First-principles data

## trigonal arsenic selenide (#164)
PBEsol+D3(BJ) results
K0: 61 GPa
expt.: As2Se3 (amorphous): bulk modulus = 14 GPa (adiabatic)

## RhIn2 (Fm-3m)
DFT-r2SCAN results
average volume per atom: 21.0 Å3/atom

## rhombohedral TiFeO3 (#161)
DFT-r2SCAN results
net spin moment: 0.80 μB/atom

## hexagonal krypton (#194), at 8 GPa
DFT (LDA) results
average volume per atom: 26.5 Å3/atom

## orthorhombic Fe2Co2Pd4As3P (#42)
DFT-HSE06 results
theoretical energy gap: 0.00 eV

## hexagonal Sc3C2Ge (#194), -1.5% biaxial strain in the (11-20) plane
MACE-MPA-0 (machine-learned potential) results
average volume per atom: 15.1 Å3/atom

## Cu2B2S3Se (P1), C2 order with 50% unlike pairs
DFT-HSE06 results
theoretical energy gap: 2.58 eV

## PtTaS2Se2 (C2/m)
HSE06+D3(BJ) results
theoretical energy gap: 0.00 eV

## orthorhombic RuCo2GeSi2 (#38), +1% uniaxial strain along [001]
DFT-r2SCAN results
average volume per atom: 11.8 Å3/atom

## triclinic C4N5O3 (#2), at 4.5 GPa
r2SCAN+D3(BJ) results
average volume per atom: 9.9 Å3/atom

## ZrPdSb (Pnma)
DFT-HSE06 results
formation enthalpy: -0.95 eV/atom

## Sc3Zn4Si4 (Immm), -3.6% uniaxial strain along [010]
PET-OMAD-S (machine-learned potential) results
average volume per atom: 15.7 Å3/atom

## tetragonal CoPtPdNi5 (#123), +1% uniaxial strain along [110]
DFT-PBEsol results
average volume per atom: 11.7 Å3/atom

## Mg2HgSnSe4 (Pmm2)
DFT-HSE06 results
mean density of states in a window of roughly ±0.2 eV centred on EF: 0.126 states/eV per atom

## orthorhombic Hf2W2N3 (#44)
MACE-MPA-0 (machine-learned potential) results
average volume per atom: 12.2 Å3/atom

## PbMg2Se2Te (Immm), +2.25% uniaxial strain along [001], other dimensions held
GLLB-SC results
hole effective mass mh* harmonically averaged over directions: 0.163 m₀

## HfZr2PtSe8 (P2/m)
SCAN+rVV10 results
average volume per atom: 24.2 Å3/atom

## monoclinic CaGe2O5, -1.2% biaxial strain in the (100) plane
DFT-r2SCAN results
lattice parameter a: 6.572 Å
b-axis lattice constant: 8.704 Å
lattice parameter c: 6.813 Å
mass density: 4.897 g/cm3
average nearest-neighbour interatomic distance: 1.831 Å
smallest first-neighbour distance of oxygen: 1.747 Å
expt.: unstrained CaGe2O5 (phase not stated): density = 4.86 g/cm³

## Pt5Ni3 (Cmmm), no spin
BLYP results
mean density of states in a window of roughly ±0.4 eV centred on EF: 1.782 states/eV per atom

## monoclinic InGa6P4Sb3 (#8)
PET-OMat-S (machine-learned potential) results
K0: 55 GPa

## hexagonal lanthanum yttrium oxide (#187), +0.8% biaxial strain in the (0001) plane
DFT-HSE06 results
theoretical energy gap: 3.18 eV

## cubic SrPd5 (#216)
PET-OMat-S (machine-learned potential) results
formation enthalpy: -0.28 eV/atom

## trigonal Pb3STe2 (#164)
HISS results
average volume per atom: 31.4 Å3/atom

## tetragonal CaMgCoGa2 (#123)
DFT-r2SCAN results
net spin moment: 0.23 μB/atom